First-principles data

## cubic Ti₃ZrN₄ (Pm3̄m)
RPBE results
mean density of states in a window of roughly ±0.2 eV centred on EF: 0.449 states/eV per atom

## trigonal Cd₂MgGeO₄ (P3m1)
GGA-PBE results
mean density of states in a window of roughly ±0.2 eV centred on EF: 0.113 states/eV per atom

## TaTi3Si4 (Pmmm), +3% biaxial strain in the (001) plane
LAK results
mean density of states in a window of roughly ±0.2 eV centred on EF: 0.551 states/eV per atom

## TaCu (R-3m)
GGA-PBEsol results
mean density of states in a window of roughly ±0.2 eV centred on EF: 0.771 states/eV per atom
average electron speed at the Fermi level: 5.281 10⁵ m/s

## TiRuNbN3 (P3m1)
r²SCAN results
mean density of states in a window of roughly ±0.2 eV centred on EF: 0.319 states/eV per atom

## Ta4Ge3 (C2/m)
GGA-PBE results
mean density of states in a window of roughly ±0.2 eV centred on EF: 0.650 states/eV per atom

## hexagonal ReMoS₂Te₂ (P6̄m2)
rev-vdW-DF2 results
mean density of states in a window of roughly ±0.2 eV centred on EF: 0.337 states/eV per atom

## MgZnCu (Imma)
r²SCAN results
mean density of states in a window of roughly ±0.2 eV centred on EF: 0.216 states/eV per atom